{"formula": "NbVFe", "sg": "Imma, orthorhombic", "xc": "r²SCAN", "bulk modulus [GPa]": 172}
{"formula": "CrNi12Zn3", "sg": "P4/mmm", "xc": "r²SCAN", "bulk modulus [GPa]": 193}
{"formula": "FeZn8", "sg": "I4/mmm, tetragonal", "xc": "r²SCAN", "bulk modulus [GPa]": 103}
{"formula": "C5H6AgN3O2", "sg": "Fdd2, orthorhombic", "xc": "r2SCAN+rVV10", "bulk modulus [GPa]": 23}
{"formula": "CuBSe2", "sg": "Pna21, orthorhombic", "xc": "r²SCAN", "bulk modulus [GPa]": 96}
{"formula": "BaCeN2", "sg": "P63/mmc, hexagonal", "xc": "r²SCAN", "bulk modulus [GPa]": 114}
{"formula": "SrZnZr2N4", "sg": "Cmcm, orthorhombic", "xc": "r²SCAN", "bulk modulus [GPa]": 166}
{"formula": "Ti6NbRh5", "sg": "Immm, orthorhombic", "xc": "r²SCAN", "bulk modulus [GPa]": 196}